First-principles data

Compound & Symmetry & System & Method & Remark & Result \\
\hline
InAs & F$\bar{4}$3m & sheared along [11$\bar{2}$] on (111) with all other stress components relaxed to a constant 2 GPa hydrostatic tension, stress and strain in excess of their hydrostatic values & r2SCAN meta-GGA & - & strain normal to the plane (at 1.4% shear strain) 0.0 %; strain normal to the plane (at 3.5% shear strain) 0.0 %; strain normal to the plane (at 7% shear strain) 0.0 %; strain normal to the plane (at 10.5% shear strain) 0.0 %; strain normal to the plane (at 14% shear strain) 0.0 %; strain normal to the plane (at 17.5% shear strain) 0.0 % \\
Al$_{3}$Ni$_{2}$ & P$\bar{3}$m1 & D5_13, shear on the (11$\bar{2}$0) plane in the [0001] direction, remaining stresses relaxed to zero & r2SCAN meta-GGA & the indices depend on the axes' setting, which may be turned 180° about c from the usual one & strain normal to the plane (at 19.2% shear strain) 1.9 %; strain normal to the plane (at 21% shear strain) 1.8 % \\
SnO2 & P42/mnm & rutile-type structure, in shear on (010) along [001], other stresses relaxed & r2SCAN meta-GGA & - & strain normal to the plane (at 42% shear strain) 3.0 %; strain normal to the plane (at 43.8% shear strain) 3.3 %; strain normal to the plane (at 45.5% shear strain) 3.7 %; strain normal to the plane (at 47.2% shear strain) 4.2 %; strain normal to the plane (at 49% shear strain) 4.9 % \\
Al$_{3}$Ru$_{2}$ & I4/mmm & Os$_{2}$Al$_{3}$-type, (001)[010] shear, other stress components relaxed & r2SCAN meta-GGA & - & strain normal to the plane (at 1.4% shear strain) 0.0 %; strain normal to the plane (at 3.5% shear strain) 0.0 %; strain normal to the plane (at 7% shear strain) 0.1 %; strain normal to the plane (at 10.5% shear strain) 0.2 %; strain normal to the plane (at 14% shear strain) 0.3 %; strain normal to the plane (at 17.5% shear strain) 0.4 % \\
Al$_{3}$Ta & I4/mmm & D022, (001)[010] shear superimposed on a fixed hydrostatic tension of 2 GPa, all other stress components relaxed, stress and strain taken as increments from the hydrostatic state & r2SCAN meta-GGA & past the first instability in r2SCAN & strain normal to the plane (at 21% shear strain) 3.6 %; strain normal to the plane (at 24.5% shear strain) 4.6 %; strain normal to the plane (at 28% shear strain) 5.9 %; strain normal to the plane (at 29.7% shear strain) 6.4 %; strain normal to the plane (at 31.5% shear strain) 7.0 %; strain normal to the plane (at 33.2% shear strain) 7.6 % \\
CoSi$_{2}$ & Fm$\bar{3}$m & fluorite structure, (111)[1$\bar{1}$0] shear, other stress components relaxed & r2SCAN meta-GGA & past the first instability in r2SCAN & strain normal to the plane (at 35% shear strain) -5.2 %; strain normal to the plane (at 36.8% shear strain) -5.4 %; strain normal to the plane (at 38.5% shear strain) -5.7 %; strain normal to the plane (at 42% shear strain) -3.6 % \\
NiAl3 & Pnma & cementite-type structure, axes c < a < b, in shear on (010) along [001], other stresses relaxed & r2SCAN meta-GGA & - & strain normal to the plane (at 1.4% shear strain) 0.0 %; strain normal to the plane (at 3.5% shear strain) 0.1 %; strain normal to the plane (at 7% shear strain) 0.3 %; strain normal to the plane (at 10.5% shear strain) 1.0 %; strain normal to the plane (at 14% shear strain) 1.8 %; strain normal to the plane (at 15.8% shear strain) 2.3 % \\
InP & F-43m & ordered alloy with Sn on 1 of 8 In sites, neutral In7SnP8 cell of symmetry F-43m, in shear on (111) along [11-2], other stresses relaxed & r2SCAN meta-GGA & - & strain normal to the plane (at 1.4% shear strain) 0.0 %; strain normal to the plane (at 3.5% shear strain) 0.1 %; strain normal to the plane (at 7% shear strain) 0.5 %; strain normal to the plane (at 10.5% shear strain) 0.6 %; strain normal to the plane (at 14% shear strain) 0.7 %; strain normal to the plane (at 17.5% shear strain) 0.5 % \\
NbN & Fm$\bar{3}$m & biaxial tension, ε$_{xx}$ = ε$_{yy}$, σ$_{zz}$ = 0, z ⊥ (100) & r2SCAN meta-GGA & in r2SCAN the structure is unstable, or nearly so, even before it's strained & strain normal to the plane (at 0.8% biaxial strain) -0.3 %; strain normal to the plane (at 2% biaxial strain) -0.8 %; strain normal to the plane (at 4% biaxial strain) -1.6 %; strain normal to the plane (at 6% biaxial strain) -2.4 %; strain normal to the plane (at 8% biaxial strain) -3.2 %; strain normal to the plane (at 10% biaxial strain) -3.9 % \\
Al3Sc & Pm-3m & L12 structure, in shear on (110) along [1-10], other stresses relaxed & r2SCAN meta-GGA & - & strain normal to the plane (at 19.2% shear strain) 1.2 %; strain normal to the plane (at 21% shear strain) 1.3 % \\
Pt$_{2}$Si & I4/mmm & under (011)[100] shear, all other stress components relaxed & r2SCAN meta-GGA & - & strain normal to the plane (at 1.4% shear strain) 0.0 %; strain normal to the plane (at 3.5% shear strain) 0.0 %; strain normal to the plane (at 5.2% shear strain) 0.1 %; strain normal to the plane (at 6.1% shear strain) 0.1 %; strain normal to the plane (at 7% shear strain) 0.1 %; strain normal to the plane (at 7.9% shear strain) 0.1 % \\
TiAl & P4/mmm & L10 structure, in shear on (110) along [1-10], other stresses relaxed & r2SCAN meta-GGA & run without spin, though a magnetic state lies lower at the highest stress & strain normal to the plane (at 21% shear strain) -2.4 %; strain normal to the plane (at 22.5% shear strain) -2.7 %; strain normal to the plane (at 24.5% shear strain) -3.3 %; strain normal to the plane (at 28% shear strain) -5.1 % \\
ZrN & Fm$\bar{3}$m & biaxial tension, ε$_{xx}$ = ε$_{yy}$, σ$_{zz}$ = 0, z ⊥ (110) & r2SCAN meta-GGA & past the first instability in r2SCAN & strain normal to the plane (at 10% biaxial strain) -5.1 %; strain normal to the plane (at 12% biaxial strain) -5.8 %; strain normal to the plane (at 14% biaxial strain) -6.4 %; strain normal to the plane (at 16% biaxial strain) -7.1 %; strain normal to the plane (at 18% biaxial strain) -7.7 %; strain normal to the plane (at 20% biaxial strain) -8.2 % \\